DFT results

At the HSE06 ΔSCF on r2SCAN+rVV10 geometries level, an Al atom (bonded to 3 C, and to O of the surface) of intact adsorbed Al2Me6 on silanol-terminated SiO2 (α-cristobalite, (101) face) with 4.9 single ≡Si–OH sites per nm² (coverage 0.61 per nm²) (remark: not checked against measurements; partly dissociated, with a bond stretched by over 18%) shows a core-level Al 2p3/2 binding-energy shift (relative to Al bonded to 4 C in gaseous Al2Me6) of -0.54 eV.
At the HSE06 ΔSCF on r2SCAN+rVV10 geometries level, a C atom (bonded to H and 2 C, and to Si of the surface; one of 2 alike) of intact adsorbed pyrrole on bare Si(100) in the p(2×2) buckled-dimer reconstruction (coverage 0.85 per nm²) shows a BE(C 1s) relative to E_vac of the surface prior to adsorption (single-line experimental calibration) of 289.13 eV.
At the scalar-relativistic LDA level, an isolated pair of neutral Co and As atoms (lowest electronic state found, relative to the separate atoms) (remark: not checked against measurements) shows an interaction energy at a separation of 0.25 Å of 9222.5 eV, an interaction energy at a separation of 0.3 Å of 6028.6 eV, an interaction energy at a separation of 0.35 Å of 4087.3 eV, an interaction energy at a separation of 0.4 Å of 2755.2 eV, an interaction energy at a separation of 0.45 Å of 1919.0 eV and an interaction energy at a separation of 0.5 Å of 1383.0 eV.
At the RPBE on r2SCAN+rVV10 geometries level, one Ir atom on free-standing monolayer 1T-PtSe2 with one Pt vacancy (remark: not checked against measurements; a trap on the path costs more to leave; from below, a trap on the path costs more to leave; the highest hop lies on one face, not in the crossing; leaving the opening costs more) shows a penetration barrier from above, relative to the landing site of 0.09 eV and an activation energy for passing through the sheet from below, starting from the landing site of 1.56 eV.
According to PBE0-D3(BJ), the gas-phase reaction MoI4 → MoI3 + I (remark: not checked against measurements) has a ΔH_298K of reaction of 221.4 kJ mol⁻¹ and an entropy change of the reaction at 298 K and 1 bar of 145 J/(mol K).
At the PBE0-D4//rev-vdW-DF2 level, solid Co(C14H20Si2) (C14H20Si2 has SMILES C[Si](C)(c1ccc[cH-]1)[Si](C)(C)[c-]1cccc1) (molecular crystal, space group P21, 2 formula units per primitive cell) (remark: the same calculation in rev-vdW-DF2 missed its lab check on differences between like compounds) shows an electronic energy change on sublimation (no vibrational terms) of 101.5 kJ mol⁻¹, a ΔH_sub(298 K) estimated as ΔE_static − 2RT of 96.5 kJ mol⁻¹ and a D4 dispersion contribution to the static sublimation energy of 109.1 kJ mol⁻¹.
According to harmonic transition-state theory on r2SCAN+rVV10//rev-vdW-DF2, TaI5_ads → TaI4_ads + I_ads on silicon-terminated TaSi2(10-12) (remark: the same calculation in rev-vdW-DF2 missed its lab check on barriers; the surface itself rearranges; the saddle has no imaginary mode on a rigid slab; the saddle is mainly another motion than the bond's breaking; further bonds break past the saddle) has a lg(k_rev/s⁻¹) at 300 °C, site-normalised, unit coverages of -1.7.
At the RPBE level, N-decorated Σ5 (310)[001] symmetric tilt GB in face-centred cubic Ir (1.07 solute atoms per nm²) (remark: the same calculation in r2SCAN missed its lab check) shows an E_seg at the most stable site (reference: most stable site in bulk Ir, negative = bound) of -1.42 eV.
At the harmonic transition-state theory on r2SCAN+rVV10//rev-vdW-DF2 level, the reaction of adsorbed ZnF with adsorbed H to form adsorbed Zn and adsorbed HF on W(110) (remark: the same calculation in rev-vdW-DF2 missed its lab check on barriers; the saddle is only one stage's, and another may be higher; DFT didn't follow the whole path) shows a log10 of the forward rate constant in site⁻¹ s⁻¹ at 200 °C and unit coverages of -3.0, a log10 of the forward rate constant in site⁻¹ s⁻¹ at 300 °C and unit coverages of -0.1, a log10 of the forward rate constant in site⁻¹ s⁻¹ at 400 °C and unit coverages of 2.0 and a lg(k_rev/s⁻¹) at 300 °C, site-normalised, unit coverages of 12.6.
According to rev-vdW-DF2//r2SCAN+rVV10, a neutral Sb atom on Ge's site in Ge(110)-H surface (1.36 nm² cell) (remark: r2SCAN+rVV10 missed its lab check) has a surface segregation energy referenced to layer 6, negative if favored of 0.07 eV, an energy change on moving the atom from the sixth layer to the second layer of 0.07 eV, a total-energy difference E_3rd layer − E_6th layer of 0.03 eV, an energy change on moving the atom from the sixth to the fourth layer of 0.00 eV and a segregation energy from the sixth atomic layer to the top atomic layer, with that site's H gone to the gas as ½ H2 (negative if favourable) of -1.22 eV.
At the ωB97X-D3(BJ) level, gaseous CoF2⁺ (quintet, cation of: cobalt difluoride) shows a harmonic frequency 1 of 4 (lowest to highest) of 64 1/cm, a harmonic frequency 2 of 4 (lowest to highest) of 66 1/cm, a harmonic frequency 3 of 4 (lowest to highest) of 739 1/cm and a harmonic frequency 4 of 4 (lowest to highest) of 913 1/cm.
At the PBE0-D3(BJ)//ωB97X-D3(BJ) level, the gas-phase dissociative ionization e⁻ + Si(CH2tBu)F3 → Si(CH2tBu)F2 + F⁺ + 2 e⁻ (remark: not checked against measurements) shows a thermochemical threshold at 0 K of 24.17 eV.
At the rev-vdW-DF2 with spin-orbit coupling level, 3L WSe2 (AbA CaC AbA) (sites lettered from the bottom, anions in capitals) (remark: not checked against measurements) shows an average electrostatic potential at the atoms of layer 2 relative to those of layer 1 (layers numbered from the bottom) of 59.7 mV and an average electrostatic potential at the atoms of layer 3 relative to those of layer 2 (layers numbered from the bottom) of -59.7 mV.
At the transition-state theory on optB88-vdW//r2SCAN+rVV10 level, H2 adsorbed on a full inhibitor layer of 1,2,4-triazole (bound by triazole + NH2* → C2H2N3* + NH3; 3.4 per nm²) on amorphous Si3N4 film surface with NH2 and NH site densities of 4.3 and 4.3 nm⁻², respectively (1.16 nm² cell, gas at 10 Pa) (remark: r2SCAN+rVV10 missed its lab check on layers' densities and losses; one patch of a glass that a learned potential made; the slab has a lower form) shows a lg θ_eq for molecular adsorption at 250 °C, with no reactions considered of -8.0.
At the optB88-vdW//rev-vdW-DF2 level, the reaction WO2Cl2(g) + 5 SiH2I2(g) → WSi2(s) + SiCl2(g) + 2 SiO(g) + 10 HI(g) (remark: this method missed its lab check, putting depositions too far uphill) shows an E_elec(products) − E_elec(reactants) of 9.25 eV, a free energy of reaction, ΔG_r, at 200 °C and a partial pressure of 1 bar for each gas of 4.50 eV, a free energy of reaction, ΔG_r, at 300 °C and a partial pressure of 1 bar for each gas of 3.62 eV and a free energy of reaction, ΔG_r, at 400 °C and a partial pressure of 1 bar for each gas of 2.74 eV.
At the r2SCAN+rVV10 level, rutile TiO2 ((101) film strained 25% of the way to the lattice of MoO2, space group P1, the ideal rutile cell's axes) (remark: not checked against measurements; its symmetry isn't settled; undoped rutile TiO2 comes out much too soft) shows a site-averaged Ti polar displacement δ_a of 0.000 Å, an average Ti polar off-centering along b of 0.000 Å, a c component of the average Ti polar displacement of 0.000 Å and an ionic polarisation using formal charges of 0.0 μC/cm2.
At the transition-state theory on optB88-vdW//r2SCAN+rVV10 level, the reaction O-H* + SiMe2(tBu)(NMe2) → O-SiMe2(tBu)* + HNMe2 (SiMe2(tBu)(NMe2) = (tert-butyl)(dimethylamino)dimethylsilane) on amorphous Al2O3 surface bearing 7.2 OH groups per nm² (1.11 nm² cell, gas at 10 Pa) (remark: not checked against measurements; one patch of a glass that a learned potential made; the slab has a lower form) shows a log10 of the rate coefficient for desorption of the gaseous product in s⁻¹ at 250 °C of 12.5.
According to r2SCAN, an H atom (neighbours Ga at 1.57 Å (which has 4 O); nearest O at 2.39 and 2.56 Å) at interstitial H (charge -1; as H on metal; nearest metals Ga at 1.6 Å, In at 2.5 Å, In at 2.8 Å, In at 3.1 Å and Ga at 3.2 Å) in amorphous InGaZnO4 (remark: such values missed their lab check, which had only other elements; a learned potential made the glass; usually not the lowest form at this charge) has a quadrupolar coupling C_Q(²H) of 0.071 MHz and an electric field gradient asymmetry parameter of 0.02.
According to r2SCAN+rVV10, Y- and F-doped o-HfO2 (Pca2₁), Y on 6.25% of cation sites and F on 3.12% of anion sites (stress-free, one quasi-random Hf30Y2O62F2 cell) has a cell volume divided by the number of cation sites of 33.52 Å3 and a mean anion polar displacement (fluorite reference) of 0.283 Å.
According to RPBE, SiC (F-43m, cubic) (in shear on (111) along [11-2], other stresses relaxed) has a true shear stress τ at γ = 21% of 21.2 GPa, a true shear stress τ at γ = 24.5% of 23.1 GPa, a true shear stress τ at γ = 28% of 24.6 GPa, a true shear stress τ at γ = 31.5% of 25.8 GPa, a true shear stress τ at γ = 35% of 26.8 GPa and a true shear stress τ at γ = 38.5% of 27.5 GPa.
According to r2SCAN on r2SCAN+rVV10 geometries, a free-standing (110) film of 8 cation layers cut from cubic (fluorite, Fm-3m) CeO2 (with 1 × (O replaced by 2 F) on each face per 42 Å² cell) (remark: not checked against measurements) has a surface energy (mean of both faces, relative to the crystal and free HF and H2O at 0 K) of 0.34 J m-2, an energy relative to the bulk cubic (fluorite, Fm-3m) phase and free HF and H2O at 0 K of 110.6 meV per cation, a reaction energy ΔE_r of the pristine film with HF, releasing H2O, per O replaced by 2 F (negative if favourable) of -2.279 eV and an unsigned vacuum potential jump ΔV_vac between opposite faces of 0.00 eV.
According to r2SCAN + Boltzmann transport with a constant mean free path, Cu (r2SCAN structure) (remark: this method missed its lab check) has a Hall carrier density at 295 K from the absolute value of the average Hall coefficient of 17.5 ×10²² cm⁻³ and a ratio of Hall mobility to mean free path (in nm) at 295 K of 0.544 cm²/Vs.
According to r2SCAN+rVV10, the short-circuited RhAl(001)/wz-Al0.67Sc0.33N(0001)/RhAl(001) heterostructure with each electrode terminated by its Al plane (8 cation planes thick, ordered alloy with zigzag chains of the rarer cation, CsCl-type RhAl strained to fit the film, abrupt single-domain model, planes counted from the interface that the polarization points away from) (remark: not checked against measurements; the electrode is strained by up to 5.3%) has an out-of-plane polar cation–anion displacement in cation layer 7 of 0.53 Å and an out-of-plane polar cation–anion displacement in cation layer 8 of 0.57 Å.
According to rev-vdW-DF2, the dissociation of adsorbed 1,3-cyclohexadiene into adsorbed cyclo[CH2CHCHCHCHCH] and adsorbed H on Rh(211) (chd: 1,3-cyclohexadiene) (remark: this method missed its lab check) has a transition-state energy relative to the adsorbed reactant of 0.42 eV and an E_a,app (from the gas-phase reactant) of -2.52 eV.